Simulation summary

[GFN1-xTB (tight binding)] zinc-blende Si0.5Sn0.5: volume = 27.4 Å3/atom